Computed values

- sapphire (Al₂O₃), substitutional Pt impurity at the Al site (Pt_{Al}), total spin moment of 2 μB in the -1 charge state and 1 μB in the -2 charge state: DD-r2SCAN + one-dimensional multiphonon theory with HSE06 coupling (remark: one charge is never the lowest (negative U); from an extrapolated curve; other routes probably dominate; such values missed their lab check badly, and real capture can be far faster) direct multiphonon electron capture cross-section at 300 K, charge state -1 5.3e-20 cm²
- 4H-SiC, N–vacancy complex (N_{C}–Vac_{C}), h and k C sites, moment 0 μB for q = +3 and 1 μB for q = +2, metastable structure for q = +2: DD-r2SCAN + one-dimensional multiphonon theory with HSE06 coupling (remark: the pair isn't bound at some charges; from an extrapolated curve; other routes probably dominate; such values missed their lab check badly, and real capture can be far faster) direct multiphonon electron capture cross-section at 300 K, charge state +3 1.4e-23 cm²
- Si, In–Cr complex (In_{Si}–Crᵢ), total spin moment of 4 μB in the +1 charge state and 5 μB in the 0 charge state: HSE06 + one-dimensional multiphonon theory (remark: from an extrapolated curve; other routes probably dominate; such values missed their lab check badly, and real capture can be far faster) direct multiphonon hole capture cross-section at 300 K, charge state 0 5.7e-18 cm², direct multiphonon hole capture cross-section at 150 K, charge state 0 2.2e-19 cm², direct multiphonon hole capture cross-section at 450 K, charge state 0 3.4e-17 cm², hole trapping coefficient at 300 K via direct multiphonon emission, trap charge state 0 prior to capture 8.9e-11 cm³/s, Ea(σp) near 300 K, q = 0 before capture 0.12 eV